First-principles data

## clean (110) surface of tungsten, surface W atom (bonded to 2 H and 10 W, and to 2 C of the adsorbate; 0.2 Å above the adsorbate-free surface's top heavy atom) beside intact adsorbed (2,4-dimethylpentadienyl)(ethylcyclopentadienyl)ruthenium, adsorbate coverage of 0.88 per nm²
PBEsol ΔSCF on r2SCAN+rVV10 geometries results
remark: its lab check passed, but had no case like this; partly dissociated, with a bond stretched by over 18%
W 4f7/2 core-level binding energy (CLBE, Fermi-level reference, aligned to one measured peak): 31.61 eV
W 4f7/2 binding energy shift relative to the substrate peak: 0.21 eV

## OH-terminated α-cristobalite SiO2(101) bearing 4.9 single Si–OH groups per square nanometer, W atom (in Cl3HOW; bonded to O and 3 Cl, and to 2 O of the surface) of the adsorbed product of the step O-WCl4* + H2O → O-WCl3(OH)* + HCl (earlier: WCl5 binds at O-H and loses Cl as HCl), adsorbate coverage of 0.61 per nm²
r2SCAN ΔSCF on r2SCAN+rVV10 geometries results
remark: its lab check passed, but had no case like this; its calibration, in a metal, may not carry over; the product may have lower forms; about the mean of a spin-split line; functionals disagree widely; less sure for a transition metal in a compound
BE(W 4f7/2) relative to E_vac of the surface prior to adsorption (single-line experimental calibration): 41.19 eV